Simulation summary

| crystal | symmetry | system | theory | remark | result |
|---|---|---|---|---|---|
| the reaction SiClI* → SiCl* + I* on Si-terminated PtSi(011) (axes b < a < c) | - | - | optB88-vdW//rev-vdW-DF2 | not checked against measurements | ΔE of reaction with adsorbates at infinite separation -0.45 eV |
| gas-phase reaction IrCl(cod) + SiH4 → IrH(cod) + SiH3Cl | - | cod: 1,5-cyclooctadiene | r2SCAN-D4//PBE0-D3(BJ) | not checked against measurements | ΔH(298 K) of reaction 51.5 kJ mol⁻¹ |
| ordered Ge₀.₂₅Si₀.₇₅ | P-4m2, #115 | Pd_Ge, ordered alloy | DD-RSH-CAM | this method missed its lab check | upper limit of the stable charge-state range 1 e |
| isolated neutral H–In diatomic system | - | lowest electronic state found, relative to the separated-atom limit | scalar-relativistic CCSD(T) | not checked against measurements | interatomic potential energy U(r) at r = 0.05 Å 9181.0 eV; interatomic potential energy U(r) at r = 0.07 Å 5733.3 eV; interatomic potential energy U(r) at r = 0.1 Å 3332.9 eV; interatomic potential energy U(r) at r = 0.125 Å 2302.7 eV; interatomic potential energy U(r) at r = 0.15 Å 1675.0 eV; interatomic potential energy U(r) at r = 0.2 Å 993.4 eV |
| the reaction cyclo[CH(SiI3)CHCHCHCH]* → (Cp)* + SiI3* on Si-terminated NbSi2(10-12) | - | - | rev-vdW-DF2 | - | transition-state Si–C bond length for the bond being broken 2.29 Å; magnitude of the TS imaginary frequency with the slab atoms held fixed 125 cm⁻¹; net charge on the adsorbate at the saddle point (Bader partitioning) -0.89 e; zero-point energy correction to the forward activation energy -0.05 eV |
| beta-gallium sesquioxide | - | W_Ga, at the Ga site with 6 O neighbors (average distance 2.00 Å), spin moment 0 μB in the +3 charge state and 1 μB in the +2 charge state | r2SCAN | - | configuration coordinate displacement ΔQ for the +3/+2 transition 2.00 amu^½ Å; maximum atomic displacement between charge states +3 and +2 0.13 Å |
| clean RuAl(110) with adsorbed NbCl₅ | - | molecularly adsorbed at 1.00 per nm² | r2SCAN+rVV10 | at best metastable, as a reacted form is lower in r2SCAN+rVV10 | distortion energy of the surface on adsorption 0.76 eV; adsorbate distortion energy 2.09 eV; interaction energy of adsorbate and substrate frozen in their adsorbed geometries -6.83 eV; nonlocal vdW term of the adsorption energy -0.75 eV; ΔZPE_ads 0.02 eV; highest harmonic wavenumber of the adsorbate 343 cm⁻¹ |
| InGaZnO₄ in the amorphous state | - | In atom (with a share of the trapped electrons; neighbours O at 2.09, 2.21, 2.28 and 2.36 Å; nearest metal Zn at 2.52 Å; 2.92 Å from the defect) at interstitial H (charge -1; as a hydroxyl; nearest metals Zn at 2.6 Å, Ga at 2.7 Å, In at 2.7 Å, Zn at 2.8 Å and Ga at 2.8 Å) | LAK ΔSCF on r2SCAN geometries | not checked against measurements; a learned potential made the glass; metals trap two of the electrons, and in HSE06 such forms are almost never as stable as charge +1; without the cell's charged background, about 0.2 eV higher per unit of positive charge | In 3d core-level binding energy shift relative to the In average in the defect-free film -0.27 eV |
| CH₂CHC* dissociation to CHCHC* + H* at the (211) surface of iridium | - | - | rev-vdW-DF2 | not checked against measurements | ΔE of reaction with adsorbates at infinite separation -0.61 eV |
| gaseous GeMe3I | - | name: iodotrimethylgermane | binary-encounter-Bethe (BEB) theory on Hartree-Fock orbitals with an ωB97M-V threshold | not checked against measurements | total electron-impact ionization cross section at 10 eV 0.551 Å²; total electron-impact ionization cross section at 12 eV 1.74 Å²; total electron-impact ionization cross section at 15 eV 4.02 Å²; total electron-impact ionization cross section at 20 eV 8.23 Å²; total electron-impact ionization cross section at 30 eV 13.6 Å²; total electron-impact ionization cross section at 50 eV 17.4 Å² |
| clean (10-10) facet of wurtzite-structure ZnO | - | reaction Zn* + 2 HCl(g) + pyridine(g) → Zn vacancy holding 2 H + ZnCl2(py)(g) (py = pyridine) at a top Zn atom (originally bonded to 3 O), 1.34 nm² supercell | rev-vdW-DF2//r2SCAN+rVV10 | not checked against measurements | overall reaction energy per atom removed -2.27 eV |
| non-crystalline In–Ga–Zn oxide with [In]:[Ga]:[Zn] = 3:2:1 | - | In atom (bonded to 5 O; 3.80 Å from the defect) at interstitial H (charge +1; as a hydroxyl; nearest metals Ga at 2.4 Å, Zn at 2.5 Å, Ga at 3.1 Å, In at 3.2 Å and Zn at 3.7 Å) | r2SCAN | such values missed their lab check, which had only other elements; a learned potential made the glass | quadrupole coupling constant C_Q of ¹¹⁵In 232 MHz; EFG asymmetry parameter η 0.14 |